First-principles data

glaserite-type K3NaSe2O8 (P-3m1, No. 164), uniaxial strain ε = -1.5% along [1-100]
functional: PBEsol
remark: without LO-TO splitting
top zone-centre optical mode: 904 cm^-1